DFT results

harmonic transition-state theory on rev-vdW-DF2 run on the reaction Al(N(CH3)2)3* + IrF6* → Al(N(CH3)2)3F* + IrF5* on Al/Ir-terminated IrAl(110) (remark: this method missed its lab check on barriers; the surface itself rearranges; only an estimate, as no saddle converged) finished: log10 of the forward rate constant in s⁻¹ (200 °C, per site at unit coverages) = 13.0, log10 of the forward rate constant in s⁻¹ (300 °C, per site at unit coverages) = 13.1, log10 of the forward rate constant in s⁻¹ (400 °C, per site at unit coverages) = 13.1
harmonic transition-state theory on rev-vdW-DF2 run on CH3CHCH2* ⟶ CH3CHCH* + H* dissociation on the mixed Ru/Si-terminated (110) facet of RuSi (CsCl type) (remark: this method missed its lab check on barriers) finished: log10 of the forward rate constant in s⁻¹ (200 °C) = 5.6, log10 of the forward rate constant in s⁻¹ (300 °C) = 6.9, log10 of the forward rate constant in s⁻¹ (400 °C) = 7.8, log10 of the backward rate constant in s⁻¹ (300 °C, per site at unit coverages) = 7.8, log10 of the reaction probability per collision from the gas (300 °C) = -2.8
harmonic transition-state theory on rev-vdW-DF2 run on reaction Al(CH3CH(CH2)CH3)2(CH3)* → Al(CH3CH(CH2)CH3)2* + CH3* on Al-terminated γ-TiAl(110) (remark: this method missed its lab check on barriers) finished: log10 of the forward rate constant in s⁻¹ (200 °C) = 12.5, log10 of the forward rate constant in s⁻¹ (300 °C) = 12.6, log10 of the forward rate constant in s⁻¹ (400 °C) = 12.6, log10 of the backward rate constant in s⁻¹ (300 °C, per site at unit coverages) = 9.9, log10 of the reaction probability per collision from the gas (300 °C) = 0.0
harmonic transition-state theory on r2SCAN+rVV10//rev-vdW-DF2 run on the reaction Al(C2H5)3Br* → Al(C2H5)2Br* + C2H5* on Al-terminated Al3Ti(110) (remark: the same calculation in rev-vdW-DF2 missed its lab check on barriers; only an estimate, as no saddle converged; a reactant or product has no intact minimum) finished: log10 of the forward rate constant in s⁻¹ (200 °C) = 8.5, log10 of the forward rate constant in s⁻¹ (300 °C) = 9.3, log10 of the forward rate constant in s⁻¹ (400 °C) = 9.8
harmonic transition-state theory on RPBE//rev-vdW-DF2 run on the reaction CCCC* → 2 C2* on Si-terminated Mo3Si(110) finished: log10 of the forward rate constant in s⁻¹ (200 °C) = 2.4, log10 of the forward rate constant in s⁻¹ (300 °C) = 4.3, log10 of the forward rate constant in s⁻¹ (400 °C) = 5.7, log10 of the backward rate constant in s⁻¹ (300 °C, per site at unit coverages) = 2.6
harmonic transition-state theory on r2SCAN+rVV10//rev-vdW-DF2 run on CHC(CH)O(ads) → CHCO(ads) + CH(ads) on Ru(10-15) (remark: the same calculation in rev-vdW-DF2 missed its lab check on barriers) finished: log10 of the forward rate constant in s⁻¹ (200 °C) = 3.3, log10 of the forward rate constant in s⁻¹ (300 °C) = 5.1, log10 of the forward rate constant in s⁻¹ (400 °C) = 6.3, log10 of the backward rate constant in s⁻¹ (300 °C, per site at unit coverages) = -1.8
harmonic transition-state theory on optB88-vdW//rev-vdW-DF2 run on reaction Ir(MeCp)(chd)* + H* → Ir(chd)* + MeCpH* on Ir(211), MeCpH: 1-methylcyclopentadiene, chd: 1,3-cyclohexadiene (remark: the same calculation in rev-vdW-DF2 missed its lab check on barriers; the saddle is only one stage's, and another may be higher; DFT didn't follow the whole path) finished: log10 of the forward rate constant in s⁻¹ (200 °C, per site at unit coverages) = -11.4, log10 of the forward rate constant in s⁻¹ (300 °C, per site at unit coverages) = -7.2, log10 of the forward rate constant in s⁻¹ (400 °C, per site at unit coverages) = -4.3, log10 of the backward rate constant in s⁻¹ (300 °C, per site at unit coverages) = -16.2
harmonic transition-state theory on r2SCAN+rVV10//rev-vdW-DF2 run on conversion of surface-bound Me-amd and HCOOH into surface-bound HMe-amd and HCOO on rhodium (111), HMe-amd: N,N'-dimethylacetamidine, Me-amd: N,N'-dimethylacetamidinate (remark: the same calculation in rev-vdW-DF2 missed its lab check on barriers; the slab's lower magnetic state isn't used) finished: log10 of the forward rate constant in s⁻¹ (200 °C, per site at unit coverages) = 10.0, log10 of the forward rate constant in s⁻¹ (300 °C, per site at unit coverages) = 10.3, log10 of the forward rate constant in s⁻¹ (400 °C, per site at unit coverages) = 10.5, log10 of the backward rate constant in s⁻¹ (300 °C, per site at unit coverages) = 6.8
harmonic transition-state theory on r2SCAN+rVV10//rev-vdW-DF2 run on *TaI5 + *AlCl3 → *AlCl3I + *TaI4 on Al-terminated Al3Ta(110) (remark: the same calculation in rev-vdW-DF2 missed its lab check on barriers; close to its periodic image, so may depend on the cell's size; further bonds break past the saddle) finished: log10 of the forward rate constant in s⁻¹ (200 °C, per site at unit coverages) = 4.7, log10 of the forward rate constant in s⁻¹ (300 °C, per site at unit coverages) = 6.0, log10 of the forward rate constant in s⁻¹ (400 °C, per site at unit coverages) = 6.9, log10 of the backward rate constant in s⁻¹ (300 °C, per site at unit coverages) = 4.0
harmonic transition-state theory on optB88-vdW//rev-vdW-DF2 run on reaction Cu(Me-amd)* + O* → Cu(CH3NC(CH3)NCH2)* + OH* on Cu(111), Me-amd: N,N'-dimethylacetamidinate (remark: the same calculation in rev-vdW-DF2 missed its lab check on barriers) finished: log10 of the forward rate constant in s⁻¹ (200 °C, per site at unit coverages) = 5.6, log10 of the forward rate constant in s⁻¹ (300 °C, per site at unit coverages) = 6.9, log10 of the forward rate constant in s⁻¹ (400 °C, per site at unit coverages) = 7.8, log10 of the backward rate constant in s⁻¹ (300 °C, per site at unit coverages) = 6.8
harmonic transition-state theory on rev-vdW-DF2 run on CCCHCC* → CHCC* + C2* step on the ScSi(010) slab with Sc and Si in its terminating layer (bulk axis order c < a < b) (remark: this method missed its lab check on barriers) finished: log10 of the forward rate constant in s⁻¹ (200 °C) = 1.6, log10 of the forward rate constant in s⁻¹ (300 °C) = 3.6, log10 of the forward rate constant in s⁻¹ (400 °C) = 5.1
harmonic transition-state theory on r2SCAN+rVV10//rev-vdW-DF2 run on ALD surface step NH3* + Cl* → NH2* + HCl* on Mo(110) with 5.3 nm⁻² of preadsorbed Cl, in-plane cell area 1.12 nm² (remark: the same calculation in rev-vdW-DF2 missed its lab check on clean surfaces' barriers; the layer rearranges into a higher form than its reference, and a lower one may exist; a lower minimum lies just before the saddle) finished: log10 of the forward rate constant in s⁻¹ (200 °C, per site at unit coverages) = -4.2, log10 of the forward rate constant in s⁻¹ (300 °C, per site at unit coverages) = -1.3, log10 of the forward rate constant in s⁻¹ (400 °C, per site at unit coverages) = 0.8
harmonic transition-state theory on r2SCAN+rVV10//rev-vdW-DF2 run on splitting of chemisorbed CH2OH into adsorbed HCHO and a hydrogen adatom on Si-terminated C54-type TiSi2(111) (remark: the same calculation in rev-vdW-DF2 missed its lab check on barriers) finished: log10 of the forward rate constant in s⁻¹ (200 °C) = 5.5, log10 of the forward rate constant in s⁻¹ (300 °C) = 6.7, log10 of the forward rate constant in s⁻¹ (400 °C) = 7.5, log10 of the backward rate constant in s⁻¹ (300 °C, per site at unit coverages) = 0.8
harmonic transition-state theory on optB88-vdW//rev-vdW-DF2 run on scission of surface-bound O2 to 2 surface-bound O atoms on the N/Ti termination of TiN(100) (remark: the same calculation in rev-vdW-DF2 missed its lab check on barriers; no saddle was found on the path) finished: log10 of the forward rate constant in s⁻¹ (200 °C) = 12.9, log10 of the forward rate constant in s⁻¹ (300 °C) = 13.0, log10 of the forward rate constant in s⁻¹ (400 °C) = 13.1, log10 of the backward rate constant in s⁻¹ (300 °C, per site at unit coverages) = -15.9, log10 of the reaction probability per collision from the gas (300 °C) = 0.0
harmonic transition-state theory on rev-vdW-DF2 run on the reaction HN(CH3)2* → N(CH3)2* + H* on Al/Rh-terminated RhAl(110) (remark: this method missed its lab check on barriers) finished: log10 of the forward rate constant in s⁻¹ (200 °C) = 4.8, log10 of the forward rate constant in s⁻¹ (300 °C) = 6.3, log10 of the forward rate constant in s⁻¹ (400 °C) = 7.3, log10 of the backward rate constant in s⁻¹ (300 °C, per site at unit coverages) = 5.9, log10 of the reaction probability per collision from the gas (300 °C) = -1.5
harmonic transition-state theory on optB88-vdW//rev-vdW-DF2 run on reaction of adsorbed NH2 with adsorbed O to give adsorbed NH and adsorbed OH on Ni-terminated δ-Ni2Si(100), indexed with b < a < c (remark: the same calculation in rev-vdW-DF2 missed its lab check on barriers; a lower minimum lies just before the saddle) finished: log10 of the forward rate constant in s⁻¹ (200 °C, per site at unit coverages) = 5.2, log10 of the forward rate constant in s⁻¹ (300 °C, per site at unit coverages) = 6.7, log10 of the forward rate constant in s⁻¹ (400 °C, per site at unit coverages) = 7.8